When calcite CaCO<sub>3</sub> is calculated with DFT-r2SCAN, the E<sub>f</sub> is -2.43 eV/atom. Measurements on it find a formation enthalpy of -1207.6 kJ/mol (298 K).

When BaRuO<sub>3</sub> (P2<sub>1</sub>/m) is calculated with DFT-r2SCAN, the E<sub>f</sub> is -2.03 eV/atom.